Computed values

Rh(111) on an InS(010) substrate, fit 2 by r²SCAN+rVV10 (remark: this method failed a lab check: work of separation) => work of separation (WoS) 2.53 J m-2
W$_{2}$C(101) on an Y$_{2}$SiO$_{5}$(10$\bar{1}$) substrate by r²SCAN+rVV10 (remark: this method failed a lab check: work of separation) => work of separation (WoS) 2.17 J m-2
TiN(100) on a BeO(10$\bar{1}$0) substrate by r²SCAN+rVV10 (remark: this method failed a lab check: work of separation) => work of separation (WoS) 0.839 J m-2
Sn(100)–Sn-terminated Zr$_{2}$SnC(0001) interface by r²SCAN+rVV10 => interfacial cleavage energy 1.47 J m-2, work of adhesion (capped at twice the metal surface energy) 1.19 J m-2, contact angle 0 degrees, equilibrium interface separation d$_{eq}$ 2.96 angstrom
Fm-3m ZrN(100) on Fm-3m TiN(100) by r²SCAN+rVV10 => work of separation (WoS) 1.33 J m-2, shortest nearest-neighbor distance across the interface 2.28 angstrom, ΔΦ (ZrN relative to TiN) -0.602 eV
TiAl$_{3}$(101) on a HgCdTe$_{2}$(001) [zincblende (100)] substrate by r²SCAN+rVV10 (remark: this method failed a lab check: work of separation) => work of separation (WoS) 1.44 J m-2
TmOI(001) on a Ta$_{2}$O$_{5}$(110) substrate by r²SCAN+rVV10 => work of separation (WoS) 0.301 J m-2, shortest nearest-neighbor distance across the interface 3.08 angstrom, dipole-induced potential shift at the interface -0.901 eV
Sb(01$\bar{1}$5) on an YCuO$_{2}$(10$\bar{1}$0) substrate by r²SCAN+rVV10 (remark: this method failed a lab check: work of separation) => work of separation (WoS) 0.395 J m-2
Pnma IrSi(101) on Pnma BiF3(010) by r²SCAN+rVV10 (remark: this method failed a lab check: work of separation) => work of separation (WoS) 0.915 J m-2
RuAl(110)–tetragonal zirconia-structured HfO$_{2}$(001) interface by r²SCAN+rVV10 (remark: this method failed a lab check: a work of adhesion's change between two substrates) => interfacial cleavage energy 1.52 J m-2, work of adhesion (capped at twice the metal surface energy) 1.52 J m-2, contact angle 116 degrees
R-3c AlF3(10-11) on P41212 TeO2(101), fit 2 by r²SCAN+rVV10 => work of separation (WoS) 0.936 J m-2, shortest nearest-neighbor distance across the interface 1.82 angstrom, dipole-induced potential shift at the interface 3.48 eV
KDyS$_{2}$(0001) on a rhombohedral Al$_{2}$O$_{3}$(0001) substrate by r²SCAN+rVV10 => work of separation (WoS) 0.716 J m-2, shortest nearest-neighbor distance across the interface 2.49 angstrom, dipole-induced potential shift at the interface -2.36 eV